Calculated properties

- subsurface interstitial F under the Si-terminated tetragonal WSi2(112) surface, the most weakly bound atom of an adsorbed layer of 4.8 F atoms/nm² (4 per cell), with the others left on the surface, most stable site 2.15 to 4.3 Å deep: rev-vdW-DF2 (remark: metastable, as a structure with a displaced host atom lies lower) height of F above the clean surface's top atoms -5.05 Å, distance from F to the nearest Si 1.84 Å, distance from F to the nearest W 2.15 Å, distance from F to the nearest other F of the layer 7.15 Å, Bader charge of F -0.91 e
- F adatom on Rh(100), the most weakly bound atom of an adsorbed layer of 5.2 F atoms/nm² (3 per cell), with the others left on the surface, most stable site: rev-vdW-DF2 height of F above the clean surface's top atoms 1.60 Å, distance from F to the nearest Rh 2.09 Å, distance from F to the nearest other F of the layer 2.81 Å, Bader charge of F -0.57 e
- saddle point for F diffusing into the Si-terminated tetragonal MoSi2(112) surface, the most weakly bound atom of an adsorbed layer of 4.8 F atoms/nm² (4 per cell), with the others left on the surface, between its most stable site up to 2.15 Å deep and that 2.15 to 4.3 Å deep: rev-vdW-DF2 height of F above the clean surface's top atoms -2.31 Å, distance from F to the nearest Si 2.00 Å, distance from F to the nearest Mo 2.05 Å, Bader charge of F -0.90 e
- transition state for diffusion of F into the N-terminated ε-TaN(10-11) surface, the most weakly bound atom of an adsorbed layer of 4.8 F atoms/nm² (4 per cell), with the others left on the surface, between its most stable site up to 2.15 Å deep and that 2.15 to 4.3 Å deep: rev-vdW-DF2 (remark: the saddle leads to a state with a displaced host atom) height of F above the clean surface's top atoms -2.88 Å, distance from F to the nearest Ta 2.01 Å, distance from F to the nearest N 2.25 Å, distance from F to the nearest other F of the layer 4.71 Å, Bader charge of F -0.79 e
- transition state of fluorine in-diffusion at the silicon-terminated ZrSi2(021) surface, axes c < a < b, the most weakly bound atom of an adsorbed layer of 9.8 F atoms/nm² (6 per cell), with the others left on the surface, between its most stable site on the surface and that up to 2.58 Å deep: rev-vdW-DF2 (remark: a whole plane shifted sideways, so it may depend on the slab's size; the saddle leads to a state with another adatom moved) height of F above the clean surface's top atoms -0.67 Å, distance from F to the nearest Si 1.76 Å, distance from F to the nearest Zr 2.13 Å, distance from F to the nearest other F of the layer 3.30 Å, Bader charge of F -0.92 e
- TS for inward diffusion of F at W(110), the most weakly bound atom of an adsorbed layer of 10.5 F atoms/nm² (6 per cell), with the others left on the surface, between its most stable site up to 2.15 Å deep and that 2.15 to 4.3 Å deep: rev-vdW-DF2 (remark: the saddle leads to a state with another adatom moved) height of F above the clean surface's top atoms -2.06 Å, distance from F to the nearest W 1.97 Å, distance from F to the nearest other F of the layer 4.08 Å, Bader charge of F -0.82 e